First-principles data

Crystal & System & Method & Remark & Energy barrier for the surface reaction from the adsorbed initial state [eV] \\
\hline
reaction Ni(dmap)* → Ni(CH3N(CH3)CH2C(CH3)O)* + H* on Si-terminated NiSi2(111) & dmap: 1-dimethylamino-2-propoxide & r2SCAN+rVV10//rev-vdW-DF2 & the same calculation in rev-vdW-DF2 missed its lab check; the barrier may be too low, as DFT didn't follow the whole path & 1.57 \\